According to RPBE//rev-vdW-DF2, the conversion of surface-bound N2O to surface-bound N2 and one O adatom on Rh(111) with acac preadsorbed at an areal density of 1.9 nm⁻² (1.57 nm² cell, acac: acetylacetonate) (remark: the reactant is unbound in this method, so this means little) has an Ea from the adsorbed reactant of 0.10 eV.
At the optB88-vdW//rev-vdW-DF2 level, the reaction IrCp(CO)2* → IrCp(CO)* + CO* on Ir(111) precovered with 5.6 NH per nm² (slab cell with a surface area of 1.61 nm²) (remark: the same calculation in rev-vdW-DF2 missed its lab check on clean surfaces' barriers; the layer rearranges into a lower form than its reference; the layer has a lower arrangement that the search missed; counts from the reactant's rearranged layer; the top may be too high, as its layer is in a higher form than the reactant's; the search may have missed a lower arrangement of the layer) shows an Ea from the adsorbed reactant of 0.60 eV.
At the optB88-vdW//rev-vdW-DF2 level, BH3* → BH2* + H* on Mo(321) precovered with 6.3 I/nm² (slab cell with a surface area of 1.11 nm²) (remark: the same calculation in rev-vdW-DF2 missed its lab check on clean surfaces' barriers) shows an Ea from the adsorbed reactant of 0.28 eV, a reverse activation barrier from the separately adsorbed products of 0.73 eV and a ΔΔE_TS (covered − clean, each vs. gas phase) of 0.89 eV.
According to r²SCAN+rVV10//rev-vdW-DF2, CH3C(CH2)N* → CH3C(CH)N* + H*, Al/Cu-terminated θ-CuAl2(101) (remark: the same calculation in rev-vdW-DF2 missed its lab check; the surface itself rearranges) has an Ea from the adsorbed reactant of 1.10 eV.